ScZr$_{2}$Ni$_{4}$Ge$_{4}$ in Immm was studied in DFT-r2SCAN, where its Sc-3d N(E$_{F}$) per eV per Sc atom equals 0.85, its Zr-4d N(E$_{F}$) per eV per Zr atom equals 0.50, its Ni-3d N(E$_{F}$) per eV per Ni atom equals 0.74, its Ge-4s N(E$_{F}$) per eV per Ge atom equals 0.012 and its Ge-4p N(E$_{F}$) per eV per Ge atom equals 0.26. SrPdBi$_{2}$ in P4/nmm was studied in r²SCAN+rVV10, where its main component V$_{zz}$ of the EFG tensor at Sr equals -1.78 ×10²¹ V/m², its asymmetry parameter η of the Sr EFG tensor equals 0.00, its magnitude of the Sr quadrupole coupling constant equals 13.1 MHz, its highest nuclear quadrupole resonance frequency of strontium equals 2.18 MHz, its main component V$_{zz}$ of the EFG tensor at Pd equals 2.99 ×10²¹ V/m² and its asymmetry parameter η of the Pd EFG tensor equals 0.00. Y6P2Se3S in C2/m was studied in DFT-r2SCAN, where its main component V$_{zz}$ of the EFG tensor at P equals 0.26 ×10²¹ V/m², its asymmetry parameter η of the P EFG tensor equals 0.62, its main component V$_{zz}$ of the EFG tensor at S equals -0.37 ×10²¹ V/m², its asymmetry parameter η of the S EFG tensor equals 0.02, its magnitude of the S quadrupole coupling constant equals 0.623 MHz and its highest nuclear quadrupole resonance frequency of sulfur equals 0.311 MHz. Within DFT-r2SCAN, Ca$_{2}$LaCu$_{2}$GaO$_{7}$ in P1 is found to have an elastic modulus c$_{11}$ of 240 GPa, an elastic modulus c$_{12}$ of 83.9 GPa, an elastic modulus c$_{13}$ of 75.3 GPa, an elastic modulus c$_{22}$ of 226 GPa, an elastic modulus c$_{23}$ of 77.0 GPa and an elastic modulus c$_{33}$ of 183 GPa. Ag(HF2)F2 in Cmcm was studied in r²SCAN+rVV10 shifted to the HSE06 gap, where its n$_{a}$(589 nm) equals 2.06, its RI at 589 nm (along b) equals 1.92 and its n$_{c}$(589 nm) equals 1.48. Within DFT-HSE06, Zn$_{3}$(AsO$_{4}$)$_{2}$ in C2/c is found to have a calculated bandgap energy of 4.5 eV. NiRuTeO6 in P-31c was studied in DFT-HSE06, where its calculated bandgap energy equals 1.1 eV. EuCd in Pm$\bar{3}$m was studied in DFT-r2SCAN, where its ε′(633 nm) equals -1.8 and its imaginary part of the dielectric function at 633 nm equals 9.5.